Computed values

r²SCAN predicts that a sheet of HfTaSe2Te2 has a D(E) averaged from about 0.2 eV below to about 0.2 eV above E_F of 0.437 states/eV per atom. GGA-PBE gives orthorhombic In2PbP2 (space group Cmcm) (+0.8% strain applied along the [100] axis) (remark: doubtful: the k-mesh, or the interpolation on it, may be too coarse) a D(E) averaged from about 0.2 eV below to about 0.2 eV above E_F of 0.304 states/eV per atom. r2SCAN+SOC predicts that tetragonal Th3Ge2 (space group P4/mbm) (ε_biax = -2.25% in the (001) plane) has a D(E) averaged from about 0.2 eV below to about 0.2 eV above E_F of 0.818 states/eV per atom. rSCAN predicts that tetragonal Ag6InSn (space group P4/mmm) (remark: doubtful) has a D(E) averaged from about 0.2 eV below to about 0.2 eV above E_F of 0.330 states/eV per atom. LDA predicts that CdCoO2 (space group R3m) (remark: not the ground state; doubtful) has a D(E) averaged from about 0.2 eV below to about 0.2 eV above E_F of 0.848 states/eV per atom and a spin polarization near E_F of -76.99 %. vdW-DF2 predicts that orthorhombic AuIn4 (space group Ccce) has a D(E) averaged from about 0.2 eV below to about 0.2 eV above E_F of 0.497 states/eV per atom. SCAN predicts that hexagonal La2Ni2I (space group P-6m2) (ε_biax = -0.75% in the (11-20) plane) has a D(E) averaged from about 0.2 eV below to about 0.2 eV above E_F of 0.921 states/eV per atom. GGA-PBE predicts that hexagonal TaW4C5 (space group P-6m2) has a D(E) averaged from about 0.2 eV below to about 0.2 eV above E_F of 0.261 states/eV per atom. GGA-PBE predicts that 1201-type Sr2CuTlO5 (remark: doubtful) has a D(E) averaged from about 0.2 eV below to about 0.2 eV above E_F of 0.382 states/eV per atom. WC predicts that hexagonal tungsten phosphide (space group P63/mmc) has a D(E) averaged from about 0.2 eV below to about 0.2 eV above E_F of 0.374 states/eV per atom and an average v_F of 6.868 10⁵ m/s. r²SCAN gives GeSc2S2Te2 (space group R3m) (at 1.5 GPa) a D(E) averaged from about 0.2 eV below to about 0.2 eV above E_F of 0.818 states/eV per atom. GGA-PBEsol predicts that HfTi3Si4 (space group Pmmm) (+0.5% biaxial strain in the (010) plane) has a D(E) averaged from about 0.2 eV below to about 0.2 eV above E_F of 0.544 states/eV per atom and a mean in-plane stress σ_∥ (positive = tensile) of 1.099 GPa. GGA-PBEsol gives orthorhombic VMnNi6 (space group Pmm2) a D(E) averaged from about 0.2 eV below to about 0.2 eV above E_F of 0.855 states/eV per atom, a spin polarization near E_F of 6.41 % and a largest local magnetic moment (spin contribution) of 2.867 μ_B. GGA-PBE predicts that theta-tantalum mononitride has a D(E) averaged from about 0.2 eV below to about 0.2 eV above E_F of 0.033 states/eV per atom. GGA-PBE gives trigonal NbReSSe3 (space group P3m1) a D(E) averaged from about 0.2 eV below to about 0.2 eV above E_F of 0.755 states/eV per atom. GGA-PBE gives a sheet of PdTaNbTe6 (remark: doubtful) a D(E) averaged from about 0.2 eV below to about 0.2 eV above E_F of 0.250 states/eV per atom.